Computed values

According to PBEsol ΔSCF on r2SCAN geometries, a Pt atom (bonded to 1 O at 2.08 Å and 9 Pt at 2.72 to 2.98 Å; in the electrode's outer plane) in a stack of amorphous Al₂O₃ sandwiched between two Pt(111) electrodes (remark: atoms' shifts narrowly missed their lab check; one small model of the interface) has a core-level Pt 4f binding-energy shift (relative to the mean line inside the electrode) of 0.08 eV, an initial-state part of the Pt 4f shift (relative to the mean line inside the electrode) of -0.04 eV and a final-state (screening) part of the Pt 4f shift (relative to the mean line inside the electrode) of 0.12 eV.

According to r2SCAN+rVV10//rev-vdW-DF2, the surface reaction Al(C₂H₅)Br(a) → AlBr(a) + C₂H₅(a) over Al-terminated TiAl(110) (γ phase) (remark: this method puts whole depositions too far uphill; the slab's lower magnetic state isn't used) has a reaction energy (each species adsorbed separately) of 0.39 eV.

According to optB88-vdW//rev-vdW-DF2, the surface reaction CF₂_ads → CF_ads + F_ads on single-crystal Ir(211) (remark: not checked against measurements) has a reaction energy (each species adsorbed separately) of -0.59 eV.

At the rev-vdW-DF2//r2SCAN+rVV10 level, the etch step (*Ge)SiCl3 + Cl(g) → *Ge• + SiCl4(g) (Cl• breaking the last Si-Ge back bond, from the Si side; once the site has reacted with 2 Cl2; Ge in place of three of the site's Si neighbours) on Si(100)-(2×1), with one Cl on each dimer atom (1.18 nm² cell) (remark: r2SCAN+rVV10 missed its lab check on barriers; a lower path may exist; includes the strain of a crowded layer; semilocal DFT tends to lower or remove radicals' barriers; without the halogen atom's spin-orbit coupling) shows a transition-state energy (relative to the separated reactants) of -0.11 eV.

At the scalar-relativistic PBE0 level, an isolated pair of neutral N and Xe atoms (lowest electronic state found, head-on collision, by centre-of-mass energy) (remark: not checked against measurements) shows a distance of closest approach (at 1000 eV) of 0.4599 Å and a distance of closest approach (at 3000 eV) of 0.2939 Å.

At the DD-PBE0 on HSE06 geometries level, Ti on Si's site next to a vacancy of N in beta-Si3N4 (P63/m) (charge 0, spin 1/2, on the N site with 3 Si at a mean 1.73 Å, about Cs symmetry, nucleus: N with 3 Si at 1.76 to 1.77 Å and 1 Ti at 2.75 Å, 2.75 Å from the atom with the most spin) shows an isotropic ¹⁴N hyperfine coupling a of 20.3 MHz, an axial ¹⁴N hyperfine coupling b (A∥ = a + 2b) of 2.22 MHz, a quadrupole coupling eQVzz/h of ¹⁴N of -2.09 MHz and a net spin on the atom (in its Voronoi cell) of 0.048 electrons.

According to ωB97X-D3(BJ), gaseous FeCpCl(CO)⁻ (quartet, anion of: carbonylchloro(cyclopentadienyl)iron) (remark: a ground state's spin is unsure) has a Hirshfeld charge on the Fe atom of 0.16 e, a Hirshfeld charge on the cyclopentadienyl ligand of -0.46 e, a Hirshfeld charge on the Cl atom of -0.50 e, a Hirshfeld charge on the carbonyl ligand of -0.21 e, a Hirshfeld spin population on the Fe atom of 2.98 and a Hirshfeld spin population on the cyclopentadienyl ligand of 0.16.

At the transition-state theory on PBE0-D3(BJ) with Lindemann falloff level, the gas-phase reaction Al(C2H5)2I → AlH(C2H5)I + C2H4 (remark: the same calculation in ωB97M-V missed its lab check on main-group rates; the saddle lies below the separated products) shows a log10 of the rate constant in s⁻¹ (300 °C, in 100 Pa of N2) of 0.7.

At the r2SCAN+rVV10 level, bis(ethylcyclopentadienyl)ruthenium adsorbed on a full inhibitor layer of (diethylamino)trimethylsilane (bound by SiMe3(NEt2) + H* → SiC3H9* + C4H11N; 2.8 per nm²) on amorphous SiO2 with 4.1 OH per nm² (1.45 nm² cell) (remark: one patch of a glass that a learned potential made; the slab has a lower form) shows a shortest distance from the molecule's H to an inhibitor's H of 2.16 Å, a height of the precursor's Ru above the undisturbed layer's top heavy atom of 2.0 Å and a net Bader charge of the adsorbed molecule of 0.01 e.

According to optB88-vdW//rev-vdW-DF2, CH₂C(O)CH₂O* on Cu(111) (remark: the same calculation in rev-vdW-DF2 missed its lab check) has a formation energy (against CH4(g), H2O(g) and H2(g)) of 3.85 eV.

At the PBE0-D3(BJ)//ωB97X-D3(BJ) level, the gas-phase dissociative electron attachment e⁻ + BCl2(NEtMe) → BCl(NEtMe)⁻ + Cl (remark: not checked against measurements) shows a thermochemical threshold energy at 0 K of 4.69 eV.

According to CCSD(T)//ωB97X-D3(BJ), the gas-phase dissociative electron attachment e⁻ + NMe2Pr → (CH3)2NCHCH2CH3 + H⁻ (parent molecule: N,N-dimethylpropylamine) (remark: not checked against measurements) has a thermochemical threshold energy at 0 K of 3.20 eV.

At the r2SCAN+rVV10 level, N on Sb's site in free-standing monolayer antimonene (buckled honeycomb) (remark: not checked against measurements) shows a formation energy when neutral (from N2 gas and solid Sb) of 1.83 eV and a formation energy when neutral (with Sb from the monolayer itself and the rest from the elements) of 2.02 eV.

At the PBEsol on rescaled r2SCAN geometries level, an isolated 0.92 nm thick (111) slab of cobalt disilicide (Fm3̄m) (slab of 9 atomic planes cleaved to leave Si 0.77 Å above the underlying Co plane on each face, conduction along [101̄] at 300 K) (remark: not checked against measurements) shows a ballistic conductance per width of 11.6 G₀/nm, a ballistic conductance per cross-sectional area of 0.977 ×10¹⁵ S/m², a ratio to the bulk's ballistic conductance per area of 1.22 and a ratio to the bulk's conductivity (at the same constant relaxation time) of 0.734.

At the r²SCAN level, polar Pca2₁ ZrO₂ containing Gd on 6.25% of cation sites together with compensating O-site vacancies on 1.56% of O sites (Zr₃₀Gd₂O₆₃ SQS (one configuration), (111) film, in-plane strain 0% biaxial, single domain, long axis labelled 1, polarization axis labelled 3 with its sense taken from the fluorite parent) (remark: not checked against measurements) shows a piezoelectric constant d33,f of a clamped film (along its normal) of -1.22 pm/V.

At the transition-state theory on r2SCAN+rVV10 level, the reaction O-H* + MoCp2H2 → O-MoH2(C5H5)* + CpH (MoCp2H2 = bis(cyclopentadienyl)dihydridomolybdenum) on a-Al₂O₃ with an OH site density of 7.2 sites/nm² (cell footprint 1.11 nm², gas pressure set to 10 Pa) (remark: not checked against measurements; one patch of a glass that a learned potential made; the slab has a lower form) shows a Arrhenius activation energy of desorption of the gaseous product (250 °C) of 0.57 eV, a log10 of the prefactor of desorption of the gaseous product in s⁻¹ (250 °C) of 17.8 and a log10 of the rate constant of desorption of the gaseous product in s⁻¹ (250 °C) of 12.3.

According to r2SCAN+rVV10, AlEt3 adsorbed on bare amorphous InGaZnO4 (coverage 0.86 per nm², reacted: split into AlC4H10 (on O) and C2H5 (on Ga), 1 Al-C bond opened) (remark: not checked against measurements; one small patch, and a learned potential made the glass; counts from the monomer, though the vapour can be largely dimers; other products may be lower) has a reactive adsorption energy from the gas (negative if exothermic) of -4.35 eV.

At the LDA level, polar Pca2₁ Hf₀.₅Zr₀.₅O₂ containing La on 6.25% of cation sites together with compensating O-site vacancies on 1.56% of O sites ((111)-oriented film at 0% epitaxial strain, biaxial, one Hf₁₅Zr₁₅La₂O₆₃ special quasirandom structure, uniform switching through the Pbcm phase, oxygen ions passing through the cation planes) (remark: the same calculation in r2SCAN+rVV10 missed its lab check; real films switch at far lower fields) shows an intrinsic coercive field from the path's steepest slope (forward) of 17.9 MV/cm and an intrinsic coercive field from the path's steepest slope (backward) of 16.7 MV/cm.

According to ωB97M-V//ωB97X-D3(BJ), gaseous NiF3 (name: nickel trifluoride) has a ground-state spin multiplicity of 4.

At the scalar-relativistic Hartree-Fock level, the krypton–antimony neutral-atom pair in isolation (lowest state found, E(AB) − E(A) − E(B)) (remark: not checked against measurements) shows an interaction energy (3.5 Å apart) of 0.227 eV and an interaction energy (3.75 Å apart) of 0.118 eV.

At the r²SCAN level, an O atom (bonded to 4 In at 2.09 to 2.45 Å) in amorphous In-Ga-Zn-O (In:Ga:Zn = 5:1:6) (sample 3, generated by quenching, no defect introduced) (remark: such values missed their lab check; a learned potential made the glass) shows a quadrupole coupling C_Q of ¹⁷O of -2.49 MHz and a field-gradient asymmetry η of 0.86.

According to scalar-relativistic MP2, the cadmium–platinum neutral-atom pair in isolation (collision treated classically, repulsive wall only, lowest state found, as a function of relative translational energy) (remark: not checked against measurements; less sure, as one determinant describes the pair poorly) has a momentum-transfer cross section (at 100 eV) of 5.56 Å² and a momentum-transfer cross section (at 300 eV) of 3.66 Å².

According to transition-state theory on HSE06-D3(BJ)//r2SCAN+rVV10, the reaction [C4H12NSi]* + Ru(tmm)(CO)3 → [C4H12NSi]Ru(tmm)(CO)2* + CO (Ru(tmm)(CO)3 = tricarbonyl(trimethylenemethane)ruthenium) at a full inhibitor layer of bis(dimethylamino)dimethylsilane (bound by SiMe2(NMe2)2 + H* → SiC4H12N* + C2H7N; 3.1 per nm²) on amorphous Ta2O5 with 4.7 OH per nm² (1.27 nm² cell, gas at 10 Pa) (remark: not checked against measurements; one patch of a glass that a learned potential made; the slab has a lower form; with estimated vibrations) has a Arrhenius activation energy of desorption of the gaseous product (250 °C) of 0.21 eV and a log10 of the rate constant of desorption of the gaseous product in s⁻¹ (250 °C) of 12.1.

At the PBE0-D4//rev-vdW-DF2 level, the sublimation of 2 WSF₄(s) to W₂F₈S₂(g) (chain structure, space group Pca21, 8 formula units per primitive cell) (remark: the same calculation in rev-vdW-DF2 missed its lab check on differences between like compounds) shows a static sublimation energy (no vibrations) of 110.9 kJ/mol and a sublimation enthalpy at 298 K of 106.3 kJ/mol.

At the r2SCAN+rVV10 level, the reaction O-H* + MoO2Cl2 → O-MoO2Cl* + HCl (first ligand exchange) on amorphous HfO₂ surface bearing 6.7 OH groups per nm² (in-plane supercell area 1.19 nm²) (remark: this method missed its lab check on barriers; one patch of a glass that a learned potential made; other bonds change too; the saddle may be that of another motion) shows a reverse barrier (from the adsorbed products) of 0.30 eV and an overall barrier (largest rise from any state to a later one, desorption included) of 1.41 eV.

At the detailed balance with unit sticking on r2SCAN+rVV10//rev-vdW-DF2 level, chd adsorbed on Si-terminated Mo3Si(110) (chd: 1,3-cyclohexadiene) (remark: the same calculation in rev-vdW-DF2 missed its lab check on binding energies) shows a log10 of the desorption rate constant in s⁻¹ (200 °C) of 2.7, a log10 of the desorption rate constant in s⁻¹ (300 °C) of 5.4 and a log10 of the desorption rate constant in s⁻¹ (400 °C) of 7.3.

According to B3LYP-D4/C-PCM, the aqueous oxidation of the Si-Si bond of SiH2(OH)-Si(SiH3)(GeH3)2 (a cluster model of SiGe) by H2O2 (3 further explicit waters, etchant at 1 mol/L, multistep oxidation) (remark: this method missed its lab check) has a Gibbs energy rise at 25 °C (between the two points that set ωB97M-V's barrier) of 81.1 kJ/mol.

According to LDA, tetragonal (P42/nmc) Hf0.5Zr0.5O2 with Er on 6.25% of the cation sites and compensating vacancies on 1.56% of the O sites (clamped to the polar phase's (111) plane at 0% biaxial strain, in its own lowest orientation, one quasi-random Hf15Zr15Er2O63 cell) (remark: not checked against measurements) has a shortest edge of the pseudocubic cell of 5.028 Å, a middle edge of the pseudocubic cell of 5.043 Å and a longest edge of the pseudocubic cell of 5.110 Å.

At the HSE06 on r2SCAN geometries level, a metal with a share of the trapped electrons at an O vacancy (charge 0) in amorphous In-Ga-Zn-O (In:Ga:Zn = 1:1:4) (remark: such values missed their lab check, which had only other elements; a learned potential made the glass; some sites may ionize in a larger cell) shows a size of the quadrupole coupling C_Q of ¹¹⁵In (mean over 6 sites where that is In) of 237 MHz, a size of the quadrupole coupling C_Q of ¹¹⁵In (lowest of 6 sites where that is In) of 115 MHz, a size of the quadrupole coupling C_Q of ¹¹⁵In (highest of 6 sites where that is In) of 385 MHz and a scatter (1σ) of the size of the quadrupole coupling C_Q of ¹¹⁵In (over 6 sites where that is In) of 100 MHz.

According to PBEsol on rescaled r2SCAN geometries, Sᵢ in copper dialuminide (I4/mcm) (P_S₂ = 1 bar, solid solution only, compounds not considered) (remark: not checked against measurements) has a log10 of the solubility in S atoms per host atom (400 °C) of -3.1 and a log10 of the solubility in S atoms per host atom (800 °C) of -3.9.

According to harmonic transition-state theory on r2SCAN+rVV10//rev-vdW-DF2, conversion of the ring species cyclo[CH(O)CHCHCHCH]* to cyclo[CCH(O)CHCHCH]* with release of H* onto Ru(101̄5) (remark: the same calculation in rev-vdW-DF2 missed its lab check on barriers) has a log10 of the forward rate constant in s⁻¹ (200 °C) of 9.6, a log10 of the forward rate constant in s⁻¹ (300 °C) of 10.2, a log10 of the forward rate constant in s⁻¹ (400 °C) of 10.6 and a log10 of the backward rate constant in s⁻¹ (300 °C, per site at unit coverages) of 6.8.

According to r²SCAN, a Zn atom (bonded to 4 O; 3.70 Å from the defect) at an O vacancy holding one H (charge -1; as H on metal; the missing O was bonded to 3 Ga; nearest metals Ga at 1.8 Å, Ga at 1.9 Å, Ga at 2.3 Å, Zn at 3.1 Å and Zn at 3.2 Å) in amorphous oxide of Ga and Zn in the atomic ratio 1:1 (remark: such values missed their lab check; a learned potential made the glass; metals trap two of the electrons, and in HSE06 such forms are almost never as stable as charge +1) has a quadrupole coupling C_Q of ⁶⁷Zn of 22.2 MHz and a field-gradient asymmetry η of 0.77.